DFT results

ordered Si0.5Ge0.5 in P21/m, No. 11, point defect V_Ge[0] (next to 3 Ge and 1 Si), under +2% of biaxial strain in the (001) plane ({110} on the underlying cubic axes), 64-atom cell, Ge-rich
functional: GGA-PBE
remark: doubtful: it includes the strain energy of another functional's geometry
ΔEf: 2.74 eV